Compound; Space group; Functional; Formation energy [eV per atom]
orthorhombic K2RuO4; No. 62; r2SCAN; -1.47
rhombohedral ordered PbSe0.5S0.5; No. 166; r2SCAN+rVV10; -0.67
triclinic NiPdSe2; No. 2; r2SCAN; -0.26
monoclinic Zn3AsICl2; No. 6; r2SCAN+rVV10; -0.81
Na2HP3O9; P-1; r2SCAN; -2.24
tetragonal Sr3Ga2; No. 127; r2SCAN; -0.36
monoclinic Y2Rh2Sn3; No. 12; r2SCAN; -0.78
orthorhombic CsCaGaS3; No. 63; r2SCAN+rVV10; -1.62
orthorhombic Ag2ScAlSe4; No. 31; r2SCAN+rVV10; -0.90
cubic CaScAgSn; No. 216; r2SCAN; -0.49
monoclinic C10H10Br2O2; No. 9; r2SCAN+rVV10; -0.15
Ba7SiN6; Pbcn; r2SCAN; -0.80